Simulation summary

According to r2SCAN, Cl diffusion along the Σ3 (112)[1-10] symmetric tilt grain boundary in fcc Cu (remark: this method missed its lab check) has a migration barrier of the Cl_Cu–V_Cu complex in the [11-1] direction of 1.12 eV, a Cl interstitial/interstitialcy migration energy, [1-10] direction of 0.41 eV and a Cl interstitial/interstitialcy migration energy, [11-1] direction of 0.65 eV.
At the HSE06 on r²SCAN geometries level, an O atom (bonded to 2 In and 1 Ga; 2.89 Å from the defect) at an O vacancy holding one H (charge -1; as H on metal; the missing O was bonded to 2 In and 2 Ga; nearest metals Ga at 1.6 Å, In at 2.1 Å, Ga at 2.2 Å, In at 2.8 Å and Zn at 3.4 Å) in amorphous 3:2:1 indium-gallium-zinc oxide (remark: such values missed their lab check; a learned potential made the glass; it may ionize in a larger cell; metals trap two of the electrons, and in HSE06 such forms are almost never as stable as charge +1) shows a ¹⁷O QCC (C_Q) of 4.80 MHz.